Simulation summary

(001) scheelite-type lead tungstate surface, slab thickness = 6.0 Å
functional: PBE0@PBE
ionisation energy: 7.29 eV

Sb2S3 (R-3m), sheet, 2 layers
functional: optB88-vdW
ionisation energy: 6.17 eV

(100) InGa₂Al₂As₅ surface (I4̄m2), slab thickness = 4.1 Å
functional: revPBE+D3(BJ)
ionisation energy: 4.97 eV

(001) silicon-I surface, d_slab = 6.8 Å, hydrogen termination
functional: DFT-PBEsol
ionisation energy: 5.24 eV

gallium nitride, (110) slab, ca. 11 Å thick
functional: DFT-PBE
ionisation energy: 5.73 eV

(010) BeCd₄Se₂Te₃ surface (Cm), slab thickness = 8.6 Å
functional: DFT-PBEsol
ionisation energy: 5.51 eV

TiSn₂S₃Se₃ (R3), two-dimensional crystal, 1L nanosheet
functional: r2SCAN+D3(BJ)
remark: doubtful
ionisation energy: 6.34 eV

Ga3AlAs4 (Cm), (010) surface, 5.9 Å film
functional: PBE0@PBE
ionisation energy: 6.10 eV